{"formula": "aminated monoclinic HfO2(001), with 3.8 bridging NH2 and 3.8 bridging OH per nm²", "case": "recoil ejection of Hf(NH2) from the surface, kick along the outward normal to the group Hf(NH2) as a whole with ligands that it shared with its neighbours, which has 5 Hf-O and 1 N-Hf bonds to the surface and whose Hf lies 2.15 Å below the highest atom, 1.06 nm² cell at 0 K, one trajectory after a recoil of 14.65 eV, the departing fragment being the kicked atoms with any ligands that hung on them, less any that have broken away", "xc": "r²SCAN molecular dynamics", "remark": "may be off, as the trajectory didn't conserve energy well", "E_⊥ of the departing fragment at 176.8 fs [eV]": 1.02, "E_⊥ of the departing fragment at 222.08 fs [eV]": 1.21, "E_⊥ of the departing fragment at 273.07 fs [eV]": 0.71, "E_⊥ of the departing fragment at 337.57 fs [eV]": 0.47, "E_⊥ of the departing fragment at 406.41 fs [eV]": 0.61}
{"formula": "unterminated rutile GeO₂(110)", "case": "recoil ejection of Ge from the surface, kick along the outward normal to the Ge atom, which has 6 Ge-O bonds to the surface and lies 1.09 Å below the highest atom, 1.07 nm² cell at 0 K, one trajectory after a recoil of 9.053 eV, the departing fragment being the kicked atoms with any ligands that hung on them, less any that have broken away", "xc": "r²SCAN molecular dynamics", "remark": "may be off, as the trajectory didn't conserve energy well", "E_⊥ of the departing fragment at 195.11 fs [eV]": 0.49}